Calculated properties

[PET-MAD-S 1.6+D3(BJ) (machine-learned potential)] CdAgKSeS in P-1: mean atomic volume = 26.7 Å3/atom
[r2SCAN+D3(BJ)] BiPS in P1 (remark: doubtful: the cells may differ in a second way, such as a distortion that only some of them made, so their differences needn't come from the stated change): mean atomic volume = 25.4 Å3/atom
[HSE06] PtPb3S7Te in R3m: formation energy = -0.18 eV per atom
[r2SCAN] Ga2SSe2 in I41md: static εr = 7.7
[BLYP] 2H-CuYO2 in P63/mmc, -0.5% isotropic strain within the (0001) plane: E_strain = 0.624 meV per atom, average of the two in-plane principal stresses (tension taken as positive) = -0.917 GPa
[GW (G0W0@r2SCAN)] CdB2TiO6 in R-3: theoretical electronic band gap = 4.87 eV
[r2SCAN+SOC] MoB3 in R-3m: DOS near EF (about ±0.2 eV) = 0.117 states/eV per atom
[SOGGA] BiSn2Ca in P4/mmm: formation energy = -0.48 eV per atom